We ran GGA-PBEsol on Co transport along the (10-11)/[1-210] symmetric tilt grain boundary in hexagonal close-packed Ru (remark: the same calculation in r2SCAN missed its lab check) and found that its diffusion activation energy along [1-210], including any defect formation is 4.27 eV, its diffusion activation energy along [10-1-2], including any defect formation is 4.87 eV, its change in diffusion activation energy from bulk to boundary (direction of lowest activation energy) is -0.92 eV and its effective boundary activation energy with segregation, Q_gb + E_seg, minus the bulk activation energy (lowest-Q direction) is -1.36 eV.
We ran GGA-PBEsol on C diffusion along the Σ7 (111) twist grain boundary in fcc Cu (remark: the same calculation in r2SCAN missed its lab check) and found that its diffusion activation energy along [3-2-1], including any defect formation is 0.79 eV, its diffusion activation energy along [14-5], including any defect formation is 0.79 eV, its change in diffusion activation energy from bulk to boundary (direction of lowest activation energy) is -0.41 eV and its effective boundary activation energy with segregation, Q_gb + E_seg, minus the bulk activation energy (lowest-Q direction) is -0.99 eV.
We ran RPBE on P diffusion along the bcc Mo Σ3[1-10](111) STGB (remark: the same calculation in r2SCAN missed its lab check) and found that its diffusion activation energy along [1-10], including any defect formation is 2.11 eV, its diffusion activation energy along [11-2], including any defect formation is 2.11 eV, its change in diffusion activation energy from bulk to boundary (direction of lowest activation energy) is -1.51 eV and its effective boundary activation energy with segregation, Q_gb + E_seg, minus the bulk activation energy (lowest-Q direction) is -3.15 eV.
When Zn diffusion along the Σ3 (111)[1-10] symmetric tilt grain boundary in fcc Rh is calculated with GGA-PBEsol (remark: the same calculation in r2SCAN missed its lab check), the diffusion activation energy along [1-10], including any defect formation is 3.50 eV, the diffusion activation energy along [11-2], including any defect formation is 3.50 eV, the change in diffusion activation energy from bulk to boundary (direction of lowest activation energy) is -0.31 eV and the effective boundary activation energy with segregation, Q_gb + E_seg, minus the bulk activation energy (lowest-Q direction) is -0.42 eV.